Compound & Space group & Functional & Result \\
\hline
monoclinic Ag2 Bi2 Np1 S6 & C2/m, no. 12 & r2SCAN+rVV10 & volume per atom 23.5 A^3/atom \\
Ca2CrRuO6 & C2/m & r2SCAN+U shifted to the HSE06 gap & index of refraction along b at a wavelength of 589 nm 3.25; principal index of refraction at λ = 589 nm with vibration direction 17° from c 3.27; refractive index at 589 nm in a direction 19° from the a axis 3.36 \\